{"compound": "LaScCu4 (10-10)", "space_group": "P6/mmm, #191", "system": "11.0-Å-thick slab", "method": "HISS", "vacuum work function [eV]": 3.92}
{"compound": "Ta6Ru5Rh", "system": "slab model of the (100) surface, ~12 Å thick ({110} of the parent tetragonal lattice), outermost Ru replaced by Fe", "method": "HSE03", "remark": "doubtful", "vacuum work function [eV]": 4.36}
{"compound": "HfAuAg", "system": "slab model of the (110) surface, approximately 8 Å thick, with Hg on the outermost Ag sites", "method": "v2-sregTM", "vacuum work function [eV]": 4.47}
{"compound": "La4Ga2Al (10-11)", "space_group": "R-3m, #166", "system": "8.8-Å-thick slab", "method": "DFT (PBEsol)", "vacuum work function [eV]": 2.84}
{"compound": "Ti2In5 (100)", "space_group": "P4/mbm, #127", "system": "14.9-Å-thick slab", "method": "HSEsol", "vacuum work function [eV]": 3.97}
{"compound": "LaRuCo2", "space_group": "R3m", "system": "(11-20) surface, 4.1 Å film", "method": "HSE06 hybrid DFT", "vacuum work function [eV]": 3.61}
{"compound": "YScZnIn (110)", "space_group": "F-43m, #216", "system": "10.0-Å-thick slab", "method": "DFT (PBEsol)", "vacuum work function [eV]": 3.84}
{"compound": "Zr4PtCu", "space_group": "P4/mmm", "system": "(110) surface, 9.3 Å film", "method": "MS-B86bl", "vacuum work function [eV]": 3.58}
{"compound": "Sn3CuO4", "system": "As substituting for O (next to 1 Cu) in a sheet, 12.5% As", "method": "r2SCAN meta-GGA", "vacuum work function [eV]": 5.05}
{"compound": "V3Mo8 (100)", "space_group": "C2/m, #12", "system": "4.7-Å-thick slab", "method": "DFT (PBEsol)", "vacuum work function [eV]": 4.29}
{"compound": "Cu3BiSe4 (110)", "space_group": "Pmn21, #31", "system": "10.4-Å-thick slab", "method": "DFT (PBEsol)", "vacuum work function [eV]": 4.89}
{"compound": "HfZr2NbS8", "space_group": "C2/m, #12", "system": "nanosheet, 1-layer slab", "method": "MS1", "vacuum work function [eV]": 5.45}
{"compound": "Co3Pt4Ni2", "system": "slab model of the (100) surface, ~8 Å thick, indexed on the ordered crystal's axes", "method": "r2SCAN meta-GGA", "vacuum work function [eV]": 4.53}
{"compound": "CuSn2 (111)", "space_group": "Fm-3m, #225", "system": "7.4-Å-thick slab", "method": "HSEsol", "remark": "doubtful", "vacuum work function [eV]": 4.23}
{"compound": "La2PtAl6Si4 (10-11)", "space_group": "R-3m, #166", "system": "3.6-Å-thick slab", "method": "mBEEF", "vacuum work function [eV]": 4.23}
{"compound": "TiCo2Al3 (110)", "space_group": "P4/mmm, #123", "system": "9.9-Å-thick slab", "method": "HSE06 hybrid DFT", "vacuum work function [eV]": 4.37}